Simulation summary

MoRuCo (P63/mmc); GGA-PBEsol (remark: doubtful: two programs disagree under PBEsol); refractive index at 589 nm 5.167; Im(ñ) at 589 nm 5.164; Im(ñ) at 193 nm 2.731
TiGeO4 (Cmmm), 1 + 1 superlattice; r²SCAN (remark: doubtful: two programs disagree under PBEsol); refractive index at 589 nm 2.474; Im(ñ) at 193 nm 0.918